{"compound": "LuTaO4", "space_group": "I41/a", "system": "N on O's site", "method": "r2SCAN with HSE06 band edges", "remark": "further charges may be stable", "(3+/2+) defect level above the top of the valence band [eV]": 0.95, "(3+/2+) defect level below the bottom of the conduction band [eV]": 5.06, "(2+/-) defect level above the top of the valence band [eV]": 1.87, "(2+/-) defect level below the bottom of the conduction band [eV]": 4.14}
{"compound": "T-YTaO4", "system": "Ta-on-Y antisite", "method": "HSE06 hybrid DFT", "remark": "further charges may be stable", "(2+/+) defect level above the top of the valence band [eV]": 3.98, "(2+/+) defect level below the bottom of the conduction band [eV]": 2.08, "(+/0) defect level above the top of the valence band [eV]": 5.20, "donor ionization energy (+/0) [eV]": 0.85}
{"compound": "wurtzite AlN", "system": "C substituting for N next to O substituting for N", "method": "PBE0", "(2+/+) defect level above the top of the valence band [eV]": 0.59, "(+/0) defect level above the top of the valence band [eV]": 1.51, "(0/2-) defect level above the top of the valence band [eV]": 5.94}
{"compound": "Sr6ZrO8", "space_group": "Fm-3m", "system": "Li on Sr's site", "method": "r2SCAN with HSE06 band edges", "acceptor ionization energy (0/-) [eV]": 1.17, "(0/-) defect level below the bottom of the conduction band [eV]": 4.13}
{"compound": "Si2(CN2)N2", "space_group": "Aea2", "system": "Sn on C's site", "method": "DD-RSH-CAM", "acceptor ionization energy (0/-) [eV]": 3.57, "(0/-) defect level below the bottom of the conduction band [eV]": 3.89, "(-/2-) defect level above the top of the valence band [eV]": 4.80, "(-/2-) defect level below the bottom of the conduction band [eV]": 2.66}
{"compound": "C6H3Cl2OTl", "space_group": "P21/c", "system": "O vacancy", "method": "HSE06 hybrid DFT", "(+/0) defect level above the top of the valence band [eV]": 0.20, "donor ionization energy (+/0) [eV]": 3.59, "acceptor ionization energy (0/-) [eV]": 3.42, "(0/-) defect level below the bottom of the conduction band [eV]": 0.37}
{"compound": "cubic Sc2O3", "system": "O vacancy defect next to a Sc vacancy defect", "method": "PBE0", "(-/2-) defect level above the top of the valence band [eV]": 5.03, "(2-/3-) defect level above the top of the valence band [eV]": 5.80}
{"compound": "triclinic C11H16Cl3N5Pd", "space_group": "P-1", "system": "N vacancy defect, 2i Wyckoff site with reduced coordinates (0.1, 0.8, 0.45)", "method": "HSE06 hybrid DFT", "(+/0) defect level above the top of the valence band [eV]": 0.78, "donor ionization energy (+/0) [eV]": 3.09, "acceptor ionization energy (0/-) [eV]": 3.47, "(0/-) defect level below the bottom of the conduction band [eV]": 0.39}